{"compound": "ZnSnO3", "system": "sheet", "method": "r²SCAN+D3(BJ)", "energy of formation [eV/atom]": -1.56}
{"compound": "orthorhombic Ta₂Nb₂Mn₃Fe", "space_group": "Pmm2", "system": "superlattice with 4/4 periodicity", "method": "DFT-PBEsol", "energy of formation [eV/atom]": -0.19}